{"formula": "TaIrZn2", "sg": "Pmmn", "xc": "r²SCAN", "field gradient Vzz (Ir) [×10²¹ V/m²]": -20.9, "field gradient's asymmetry (Ir)": 0.32}
{"formula": "MnIrO4", "sg": "I41md", "xc": "r2SCAN+U", "quadrupole coupling size (Ir) [MHz]": 268, "highest NQR line (Ir) [MHz]": 139}
{"formula": "Cr2IrC", "sg": "R3m", "case": "Ir-193 Moessbauer spectrometry", "xc": "r²SCAN", "quadrupole splitting (Ir) [mm/s]": -1.32, "field gradient Vzz (Ir) [×10²¹ V/m²]": -8.56, "field gradient's asymmetry (Ir)": 0.01}
{"formula": "V4CrFe", "sg": "P4/mmm", "xc": "r²SCAN", "universal anisotropy index": 0.37}
{"formula": "InTeSe", "sg": "P21/c", "xc": "r2SCAN+rVV10 and r2SCAN", "hole polaron mass [m_e]": 0.54}
{"formula": "PtGeSe3", "sg": "C2/m", "xc": "HSE06 + spin-orbit coupling", "undoped conductivity over relaxation time (600 K) [×10¹⁸ per Ω m s]": 8.4e-06}
{"formula": "FeIrB", "sg": "Fdd2", "xc": "r2SCAN + spin-orbit coupling", "magnetic anisotropy constant [MJ/m³]": 0.52, "magnetic anisotropy energy [meV per magnetic atom]": 0.11, "magnetic anisotropy field [T]": 1.3, "magnetic hardness parameter": 0.83, "bound on the energy product [kJ/m³]": 186}
{"formula": "Ga2Al2As2O9", "sg": "Pbam", "case": "O vacancy, site 2c at 0 0.5 0", "xc": "r2SCAN with HSE06 band edges", "transition level above valence band (+2/0) [eV]": 1.96, "transition level below conduction band (+2/0) [eV]": 3.04}
{"formula": "CoZnGa", "sg": "Pmmm", "xc": "r2SCAN + spin-orbit coupling", "magnetic anisotropy constant [MJ/m³]": 0.11, "magnetic anisotropy energy [meV per magnetic atom]": 0.031}
{"formula": "KLiIrBr6", "sg": "P-31c", "xc": "r²SCAN", "Curie temperature [K]": 46, "mean field temperature [K]": 64, "Curie Weiss temperature [K]": 64, "magnon bandwidth [meV]": 50, "spin wave stiffness [meV Å²]": 219, "exchange stiffness [pJ/m]": 0.32}
{"formula": "CuAuO2", "sg": "P63/mmc", "xc": "r²SCAN", "field gradient Vzz (Au) [×10²¹ V/m²]": -23.7, "field gradient's asymmetry (Au)": 0.00}
{"formula": "FeNi6Ag", "sg": "P4/mmm", "xc": "r2SCAN + spin-orbit coupling", "magnetic anisotropy constant [MJ/m³]": -0.013, "magnetic anisotropy energy [meV per magnetic atom]": -0.0010}